Within r2SCAN+rVV10, a surface Hf atom (bonded to 5 O, and to O and C of the adsorbate; 0.8 Å below the adsorbate-free surface's top heavy atom) beside intact adsorbed CO2 on clean (001)-oriented monoclinic HfO2 surface (coverage 0.95 per nm²) (remark: the surface is metastable, as it has a lower form) is found to have a length of the shortest hafnium–oxygen bond of 1.92 Å, a longest Hf–O bond length of 2.41 Å, a Hf–O(ads) bond length of 2.29 Å and a Hf–C(ads) bond length of 2.65 Å.